clean Ta(110) single-crystal surface, ordered monolayer of the carboxylic acid C9H18O2 (R-COOH → RCOO* + ½ H2, R = octyl), Γ = 3.72 molecules nm⁻², 2/cell
functional: r2SCAN+rVV10 on rev-vdW-DF2 geometries
remark: not checked against measurements; a carboxylate has bent over, and binds through its carbon too
reaction energy per molecule (from the uncoated surface and the gas, negative if favourable): -4.44 eV

bare Mo(110), ordered monolayer of the phosphonic acid C10H6F17O3P (R-PO(OH)2 → RPO3* + H2, R = 1H,1H,2H,2H-perfluorodecyl), 2.38 molecules per nm², 1 per cell
functional: BEEF-vdW on rev-vdW-DF2 geometries
remark: not checked against measurements
reaction energy per molecule (from the uncoated surface and the gas, negative if favourable): -3.66 eV
work function of the uncoated surface: 4.80 eV

clean Ru(0001) single-crystal surface, ordered monolayer of the phosphonic acid C12H24F3O3P (R-PO(OH)2 → RPO3H* + ½ H2, R = 12,12,12-trifluorododecyl), Γ = 3.97 molecules nm⁻², 1/cell
functional: optB88-vdW on rev-vdW-DF2 geometries
remark: not checked against measurements
reaction energy per molecule (from the uncoated surface and the gas, negative if favourable): -3.53 eV

clean Ag(111) single-crystal surface, ordered monolayer of the thiol C4H10S (R-SH → RS* + ½ H2, R = butyl), Γ = 5.56 molecules nm⁻², 2/cell
functional: rev-vdW-DF2
remark: not checked against measurements; without the metal adatoms that real thiolates bind
reaction energy per molecule (from the uncoated surface and the gas, negative if favourable): -0.92 eV
reaction energy per area (from the uncoated surface and the gas, negative if favourable): -5.1 eV/nm²

bare (001)-oriented monoclinic WO3 surface, ordered monolayer of the amine C18H39N (R-NH2 → RNH2*, R = octadecyl), Γ = 3.69 molecules nm⁻², 2/cell
functional: BEEF-vdW on rev-vdW-DF2 geometries
remark: not checked against measurements
reaction energy per molecule (from the uncoated surface and the gas, negative if favourable): -2.21 eV

bare Cu(100), ordered monolayer of the thiol C8H18S (R-SH → RS* + ½ H2, R = octyl), 3.94 molecules per nm², 1 per cell
functional: BEEF-vdW on rev-vdW-DF2 geometries
remark: not checked against measurements; without the metal adatoms that real thiolates bind
reaction energy per molecule (from the uncoated surface and the gas, negative if favourable): -1.53 eV

clean Au(111) single-crystal surface, ordered monolayer of the thiol C11H25NS (R-SH → RS* + ½ H2, R = 11-aminoundecyl), Γ = 3.92 molecules nm⁻², 2/cell
functional: rev-vdW-DF2
remark: not checked against measurements; without the metal adatoms that real thiolates bind; without the herringbone reconstruction
reaction energy per molecule (from the uncoated surface and the gas, negative if favourable): -1.52 eV
reaction energy per area (from the uncoated surface and the gas, negative if favourable): -6.0 eV/nm²

uncoated GaN(10-10) substrate, ordered monolayer of the thiol C18H38S (R-SH → RS* + H*, R = octadecyl, H* on a surface anion), Γ = 4.06 molecules nm⁻², 2/cell
functional: r2SCAN+rVV10 on rev-vdW-DF2 geometries
remark: not checked against measurements
reaction energy per molecule (from the uncoated surface and the gas, negative if favourable): -4.42 eV

4H-SiC(0001), with one OH on each top Si atom, ordered monolayer of the aminosilane C22H49NSi (O-H* + R-SiMe2(NMe2) → O-SiMe2R* + HNMe2, R = octadecyl), Γ = 3.05 molecules nm⁻², 1/cell
functional: r2SCAN+rVV10 on rev-vdW-DF2 geometries
remark: not checked against measurements; on the hexagonally stacked one of this polytype's two terraces
reaction energy per molecule (from the uncoated surface and the gas, negative if favourable): -1.39 eV

bare Cu2O(111), ordered monolayer of the phosphonic acid C12H24F3O3P (R-PO(OH)2 → RPO3H* + H*, R = 12,12,12-trifluorododecyl, H* on a surface anion), 3.23 molecules per nm², 1 per cell
functional: r2SCAN+rVV10 on rev-vdW-DF2 geometries
remark: not checked against measurements; a non-stoichiometric surface may be more stable; includes a rearrangement of the surface
reaction energy per molecule (from the uncoated surface and the gas, negative if favourable): -3.28 eV

clean (101) facet of anatase-phase TiO2, ordered monolayer of the thiol C10H5F17S (R-SH → RS* + H*, R = 1H,1H,2H,2H-perfluorodecyl, H* on a surface anion), Γ = 3.45 molecules nm⁻², 2/cell
functional: rev-vdW-DF2
remark: not checked against measurements; protons moved, so the layer isn't quite the equation's product
reaction energy per molecule (from the uncoated surface and the gas, negative if favourable): -1.41 eV
reaction energy per area (from the uncoated surface and the gas, negative if favourable): -4.9 eV/nm²

adsorbate-free α-Al2O3(0001), ordered monolayer of the thiol C12H10S (R-SH → RS* + H*, R = biphenyl-4-yl, H* on a surface anion), Γ = 2.56 molecules nm⁻², 1/cell
functional: r2SCAN+rVV10 on rev-vdW-DF2 geometries
remark: not checked against measurements
reaction energy per molecule (from the uncoated surface and the gas, negative if favourable): -2.01 eV